Calculated properties

r2SCAN ΔSCF on r2SCAN+rVV10 geometries run on hydroxylated monoclinic (-111) HfO2 with surface densities of 2.3 × 10¹⁴ cm⁻² terminal OH, 2.3 × 10¹⁴ cm⁻² bridging OH and 2.3 × 10¹⁴ cm⁻² H2O, surface O atom (bonded to 3 Hf, and to Zr of the adsorbate; 1.4 Å below the adsorbate-free surface's top heavy atom) beside the adsorbed product of the step O-H* + Zr(NMe2)4 → O-Zr(NMe2)3* + HNMe2, surface concentration Γ = 0.76 nm⁻² (remark: its lab check passed, but had no case like this; the product may have lower forms) finished: O 1s binding energy (referenced to the vacuum level of the adsorbate-free surface, calibrated to one measured line) = 534.72 eV, O 1s binding energy shift relative to the substrate peak = -0.02 eV, O 1s CLS in the initial-state approximation, relative to the substrate peak = 0.16 eV, final-state (screening) contribution to the O 1s binding energy shift from the substrate line = -0.18 eV
r2SCAN ΔSCF on r2SCAN+rVV10 geometries run on α-cristobalite SiO2(101) with 4.9 single silanols per nm², O atom (bonded to C and Zr; accepting an H bond from O; one of 4 alike) of intact adsorbed Zr(OEt)4, coverage 0.61 per nm² (remark: its lab check passed, but had no case like this) finished: O 1s binding energy (referenced to the vacuum level of the adsorbate-free surface, calibrated to one measured line) = 536.51 eV, O 1s binding energy shift relative to the substrate peak = -1.47 eV, O 1s CLS in the initial-state approximation, relative to the substrate peak = -0.72 eV, final-state (screening) contribution to the O 1s binding energy shift from the substrate line = -0.75 eV